| Compound | Space group | System | Functional | Remark | Theoretical smallest direct gap [eV] | lab value |
|---|---|---|---|---|---|---|
| Pt5PdS12 | C2/m | - | TASK | - | 1.114 | - |
| Ge2H12B2N2 | P2_1/c | at 2 GPa | evGW0@PBEsol | - | 5.807 | - |
| Mg2HgZnSe3S | Cm | - | PBEsol+D3 | - | 1.137 | - |
| SnPb2O4 | Pmc2_1 | - | HSE06 | - | 1.285 | - |
| HfSn2S2Se4 | P3m1 | - | vdW-DF2 | - | 0.680 | - |
| Bi2GeO5 | Cmc2_1 | +1.5% biaxial strain in the (001) plane | EV93 | - | 3.026 | Bi2GeO5 (orthorhombic, Cmc21): optical gap 3.35 eV (powder, nanostructure, from absorption edge near 370 nm, nanosheet microflowers, UV-vis diffuse reflectance) |
| YLuZn2P2O2 | P2/m | - | TPSS | - | 1.099 | - |
| CsAlTe2 | C2/c | - | AM05 | - | 2.365 | - |
| C3H20N4O10 | Fmm2 | at 3 GPa | HSE06+D3(BJ) | - | 7.058 | - |
| Na2Li2TiS2O2 | C2/m | - | PBEsol | doubtful: the gap is so narrow that the bands may be crossed or inverted | 0.186 | - |
| C4H10F4GeS2 | P2_1/c | at 1.5 GPa | HISS | - | 6.602 | - |
| SrAg2SeTe | P3m1 | - | DD-PBE0 | - | 1.119 | - |
| C10H10O4Te2 | P-1 | - | TPSSh | - | 3.579 | - |
| In4GaScAs6 | Pmm2 | - | vdW-DF | - | 0.448 | - |
| ZnTe | P6422 | at 4 GPa | GLLB-SC | - | 1.216 | ZnTe (cubic, F-43m) at ambient pressure: band gap 2.26 eV (300 K) |
| Ag3AsSe3 | R3c | - | LDA | - | 1.145 | - |